Simulation summary

| crystal | method | remark | result |
|---|---|---|---|
| hexagonal ZnO(11-20)/cubic Si(110) interface, lattice match 4 | r2SCAN+rVV10 | - | ideal work of separation 2.31 J/m2; shortest nearest-neighbour distance across the interface 1.68 Å; interfacial dipole shift -0.646 eV |
| Pt(001)/X2 oxyorthosilicate-structured Y2SiO5(001) | r2SCAN+rVV10 | this method failed a lab check: a work of adhesion's change between two substrates | ideal work of separation 1.21 J/m2; adhesion energy W_ad (capped at twice the metal's surface energy) 1.21 J/m2; θ_c 121 ° |
| hexagonal Zr(0001)/hexagonal Nb2AlC(0001) interface | r2SCAN+rVV10 | - | ideal work of separation 4.30 J/m2; shortest nearest-neighbour distance across the interface 2.78 Å; contact potential difference -0.436 eV |
| tetragonal Zr3GeO8(001)/trigonal MgI2(0001) interface | r2SCAN+rVV10 | - | ideal work of separation 0.257 J/m2; shortest nearest-neighbour distance across the interface 3.41 Å |
| hexagonal Ru(10-11)/β-Ta2N(10-10) interface, lattice match 3 | r2SCAN+rVV10 | - | ideal work of separation 4.87 J/m2; shortest nearest-neighbour distance across the interface 2.25 Å; contact potential difference 0.795 eV |
| hexagonal BN(0001)/hexagonal Al5C3N(0001) interface | r2SCAN+rVV10 | - | ideal work of separation 0.380 J/m2; shortest nearest-neighbour distance across the interface 3.39 Å; interfacial dipole shift -0.312 eV |
| Ir(001)/rhombohedral oxyfluoride-structured YOF(0001) | r2SCAN+rVV10 | this method failed a lab check: a work of adhesion's change between two substrates | ideal work of separation 0.550 J/m2; adhesion energy W_ad (capped at twice the metal's surface energy) 0.546 J/m2; θ_c 148 ° |
| cubic CaF2(110)/antiperovskite K3OI(110) interface | r2SCAN+rVV10 | - | ideal work of separation 0.351 J/m2; shortest nearest-neighbour distance across the interface 2.58 Å; interfacial dipole shift 0.291 eV |
| cubic Ar(100)/orthorhombic Bi2TeO6(010) interface | r2SCAN+rVV10 | - | ideal work of separation 0.136 J/m2; shortest nearest-neighbour distance across the interface 3.39 Å; interfacial dipole shift -0.349 eV |
| cubic NaBr(100)/orthorhombic PbZrO3(001) interface | r2SCAN+rVV10 | - | ideal work of separation 0.945 J/m2; shortest nearest-neighbour distance across the interface 2.51 Å; interfacial dipole shift 0.978 eV |
| P-3m1 Co2AlSi2(11-20) on P21/m Y2S3(10-1) | r2SCAN+rVV10 | this method failed a lab check: work of separation | ideal work of separation 0.908 J/m2 |
| hexagonal LaZn5(0001)/trigonal CaI2(0001) interface | r2SCAN+rVV10 | this method failed a lab check: work of separation | ideal work of separation 0.259 J/m2 |
| orthorhombic CrB(010)/orthorhombic V2B3(010) interface | r2SCAN+rVV10 | - | ideal work of separation 7.70 J/m2; shortest nearest-neighbour distance across the interface 2.26 Å; contact potential difference -0.0690 eV |
| F-43m ZnS(100) on Pnma SrCO3(101) | r2SCAN+rVV10 | - | ideal work of separation 0.798 J/m2; shortest nearest-neighbour distance across the interface 2.01 Å; interfacial dipole shift 1.39 eV |
| tetragonal LaOCl(001)/cubic PbS(100) interface | r2SCAN+rVV10 | - | ideal work of separation 0.424 J/m2; shortest nearest-neighbour distance across the interface 2.99 Å; interfacial dipole shift 0.246 eV |
| I41/amd Mo2N(001) on Fm-3m MgO(100), fit 2 | r2SCAN+rVV10 | this method failed a lab check: work of separation | ideal work of separation 0.728 J/m2 |